Q: What does r2SCAN+D3(BJ)-ATM+SOC give for kesterite Cu2ZnGeTe4 (-1.5% equibiaxial strain in (001))?
A: The energy relative to the unstrained structure is 2.884 meV per atom and the mean in-plane stress σ∥ (positive = tensile) is -1.167 GPa.

Task: estimate the OFR2 result for 2H delafossite AgAlO2 (ε_[1-100] = +1.5%, uniaxial).
Answer: energy relative to the unstrained structure 1.942 meV per atom and uniaxial normal stress (compression negative) 3.885 GPa

Q: What does r2SCAN+D3(BJ) give for KCN (space group Pmmn) (+4.5% shear strain between [001] and [100])?
A: The energy relative to the unstrained structure is 0.531 meV per atom and the shear stress component is 0.194 GPa.

Q: What does PBEsol give for BeZnSeTe (space group Pmm2) (uniaxial [001] strain of +1.5%, laterally clamped)?
A: The energy relative to the unstrained structure is 1.153 meV per atom and the uniaxial normal stress (compression negative) is 1.404 GPa.

Q: What does r2SCAN+D3(BJ)-ATM give for Y2AlN3 (space group Immm) (+2.4% equibiaxial strain in (010))?
A: The energy relative to the unstrained structure is 16.42 meV per atom and the mean in-plane stress σ∥ (positive = tensile) is 8.125 GPa.

Task: estimate the PET-OMAD-S (machine-learned potential) result for B2NP (space group Pmc2_1) (-2.4% equibiaxial strain in (100)).
Answer: energy relative to the unstrained structure 20.65 meV per atom and mean in-plane stress σ∥ (positive = tensile) -16.72 GPa

Q: What does PET-OMat-S (machine-learned potential) give for Sc3Zn2Ga (space group P-3m1) (+0.8% equibiaxial strain in (0001))?
A: The energy relative to the unstrained structure is 1.404 meV per atom and the mean in-plane stress σ∥ (positive = tensile) is 1.468 GPa.

Task: estimate the PBEsol result for IrAsTe (space group Pmn2_1) (-1% equibiaxial strain in (100)).
Answer: energy relative to the unstrained structure 3.659 meV per atom and mean in-plane stress σ∥ (positive = tensile) -2.933 GPa

Q: What does PET-MAD-S 1.6 (machine-learned potential) give for K2MgH3F (space group Immm) (-1% biaxial strain in the (001) plane)?
A: The energy relative to the unstrained structure is 0.759 meV per atom and the mean in-plane stress σ∥ (positive = tensile) is -0.802 GPa.

Q: What does PBEsol give for Cu2ZnSiS2Te2 (space group C2) (+1.5% biaxial strain in the (001) plane)?
A: The energy relative to the unstrained structure is 3.183 meV per atom and the mean in-plane stress σ∥ (positive = tensile) is 1.569 GPa.

Task: estimate the GFN1-xTB (tight binding) result for Pb3CdTe4 (space group Pmmm) (+1% biaxial strain in the (001) plane).
Answer: energy relative to the unstrained structure 2.902 meV per atom and mean in-plane stress σ∥ (positive = tensile) 1.510 GPa

Task: estimate the PET-OMAD-S+D3(BJ) (machine-learned potential) result for Sn3SeS5 (space group R3) (ε_[11-20] = -2.25%, uniaxial).
Answer: energy relative to the unstrained structure 3.641 meV per atom and uniaxial normal stress (compression negative) -2.425 GPa

Task: estimate the r2SCAN+rVV10 result for PtPdSe4 (space group P21/c) (+4.5% biaxial strain in the (001) plane).
Answer: energy relative to the unstrained structure 42.68 meV per atom and mean in-plane stress σ∥ (positive = tensile) 6.214 GPa

Task: estimate the LDA result for Cd4Hg2S4TeSe (space group P1) (+4.5% (001) biaxial strain, out-of-plane dimension fixed).
Answer: energy relative to the unstrained structure 39.78 meV per atom and mean in-plane stress σ∥ (positive = tensile) 4.858 GPa

Q: What does PBEsol give for RuCoNiAl3 (space group P4mm) (+2% equibiaxial strain in (001))?
A: The energy relative to the unstrained structure is 10.01 meV per atom and the mean in-plane stress σ∥ (positive = tensile) is 6.463 GPa.

Task: estimate the rev-vdW-DF2 result for RbTlCuAuI4 (space group C2) (+1% uniaxial strain along [100]).
Answer: energy relative to the unstrained structure 0.286 meV per atom and uniaxial normal stress (compression negative) 0.247 GPa

Task: estimate the LDA result for Fr3CsPt2H4 (space group Amm2) (+3% equibiaxial strain in (100)).
Answer: energy relative to the unstrained structure 5.755 meV per atom and mean in-plane stress σ∥ (positive = tensile) 1.190 GPa

Task: estimate the PBEsol result for Na2SnTeO6 (space group R3) (uniaxial [0001] strain of +2%, laterally clamped).
Answer: energy relative to the unstrained structure 1.311 meV per atom and uniaxial normal stress (compression negative) 1.554 GPa

Q: What does PBEsol give for Al3NAs2 (space group I-4m2) (-0.75% uniaxial strain along [110])?
A: The energy relative to the unstrained structure is 0.361 meV per atom and the uniaxial normal stress (compression negative) is -0.848 GPa.

Q: What does WC give for ordered Si0.5Ge0.5 (space group R-3m) (+3% (11-20) biaxial strain, out-of-plane dimension fixed)?
A: The energy relative to the unstrained structure is 22.35 meV per atom and the mean in-plane stress σ∥ (positive = tensile) is 5.167 GPa.

Task: estimate the r2SCAN+D3(BJ)-ATM result for In3GaAl2N6 (space group P3m1) (-1.2% equibiaxial strain in (0001)).
Answer: energy relative to the unstrained structure 3.919 meV per atom and mean in-plane stress σ∥ (positive = tensile) -4.091 GPa

Task: estimate the PBEsol result for MgAgAs-type TiPtGe (-0.8% equibiaxial strain in (001)).
Answer: energy relative to the unstrained structure 1.487 meV per atom and mean in-plane stress σ∥ (positive = tensile) -1.528 GPa

Task: estimate the MACE-MPA-0 (machine-learned potential) result for pyrite-type SiN2 (+2.4% (001) biaxial strain, out-of-plane dimension fixed).
Answer: energy relative to the unstrained structure 15.81 meV per atom and mean in-plane stress σ∥ (positive = tensile) 12.87 GPa

Task: estimate the r2SCAN result for ordered BeSnP0.5As1.5 (space group C2) (-1.5% equibiaxial strain in (001)).
Answer: energy relative to the unstrained structure 4.448 meV per atom and mean in-plane stress σ∥ (positive = tensile) -2.245 GPa